We ran RPBE on B diffusion along the [1$\bar{2}$10] symmetric tilt boundary with a (10$\bar{1}$2) boundary plane in hcp Ru (remark: the same calculation in r2SCAN missed its lab check) and found that its diffusion activation energy along [1$\bar{2}$10], including any defect formation is 0.81 eV, its diffusion activation energy along [10$\bar{1}$$\bar{1}$], including any defect formation is 2.34 eV, its activation energy difference relative to bulk diffusion, along the easiest direction is -0.86 eV and its segregation-corrected activation energy difference, Q$_{gb}$ + E$_{seg}$ − Q$_{bulk}$ (easiest direction) is -1.72 eV.
We ran r2SCAN meta-GGA on H bound to the Ta vacancy in TaTiN$_{2}$ in I4$_{1}$/amd, #141 (H-N coordination number 1, one Ti leaves its site to form the antisite Ti_Ta, incl. vacancy formation, μ_H from H$_{2}$(g), μ_Ta from the pure element) (remark: not checked against measurements; the real crystal is probably full of vacancies, unlike this ideal one) and found that its dissolution energy neglecting zero-point vibrations is 0.21 eV and its zero-point-corrected energy of solution ΔE$_{sol}$ is 0.37 eV.
We ran r2SCAN meta-GGA on the ($\mathrm{B_{Si}}$ + $\mathrm{Si_{N}}$) complex in beta-Si$_{3}$N$_{4}$ (at the N site with 3 Si neighbors (average distance 1.74 Å), spin moment 1 μB in the -1 charge state and 0 μB in the -2 charge state, with the -1 charge state in a metastable structure) (remark: one charge is never the lowest (negative U); the same atoms are lower as another defect; such values missed their lab check) and found that its FWHM at 0 K of the luminescence from electron capture by a centre of charge -1 is 0.50 eV and its full width at half maximum of the emission band at 0 K for hole capture at charge -2 is 0.51 eV.
When an O atom (bonded to 3 In and 2 Zn; to 3 In and 1 Zn without the defect; 2.75 Å from the defect) at an O vacancy (charge 0; the missing O was bonded to 2 In and 2 Zn; nearest metals Zn at 1.4 Å, In at 1.8 Å, Zn at 1.9 Å, In at 2.5 Å and In at 3.5 Å) in amorphous In-Ga-Zn oxide (In:Ga:Zn = 2:1:3) is calculated with LAK on r2SCAN geometries (remark: such values missed their lab check; a learned potential made the glass), the ¹⁷O quadrupolar coupling constant C_Q is 2.07 MHz.
We ran HSE06 ΔSCF on r2SCAN geometries on the ($\mathrm{V_{Cd}}$ + $\mathrm{V_{Te}}$) complex in CdTe (charge +2, atom: Cd with 3 Te at 2.74 to 2.78 Å, 3.5 Å from the defect) (remark: such values missed their lab check, which had only other elements) and found that its Cd 3d XPS chemical shift relative to the defect-free host is 0.98 eV.
When interstitial O near the interface of amorphous SiO2 on amorphous InGaZnO4 (1.2 Å into the amorphous InGaZnO4 from interface 1, bonded to 1 In + 1 O at charge +2, bonded to 2 Ga + 1 In at charge -2) is calculated with HSE06 hybrid DFT (remark: one site in one model; this method missed its lab check), the isotropic 17O hyperfine parameter at the most spin-polarized atom in charge state +1 is -51.6 MHz.
We ran HSE06 on r2SCAN geometries on an O atom (bonded to 2 In and 2 Zn; 3.07 Å from the defect) at an O vacancy holding one H (charge -1; as H on metal; the missing O was bonded to 1 Ga and 3 Zn; nearest metals Zn at 1.7 Å, Ga at 2.1 Å, Zn at 2.5 Å, Zn at 2.8 Å and In at 2.8 Å) in a-InGaZnO (In:Ga:Zn = 2:1:2) (remark: such values missed their lab check; a learned potential made the glass; it may ionize in a larger cell; metals trap two of the electrons, and in HSE06 such forms are almost never as stable as charge +1) and found that its ¹⁷O quadrupolar coupling constant C_Q is 3.83 MHz.
We ran RPBE on AuSn in P63/mmc (NiAs-type structure, in shear on (10-10) along [-12-10], other stresses relaxed) (remark: the structure may change to another form before the highest stress; past the first instability in r2SCAN) and found that its Cauchy shear stress τ under 31.5% shear deformation is 2.22 GPa, its Cauchy shear stress τ under 32.6% shear deformation is 2.24 GPa, its Cauchy shear stress τ under 35% shear deformation is 2.17 GPa and its Cauchy shear stress τ under 38.5% shear deformation is 1.82 GPa.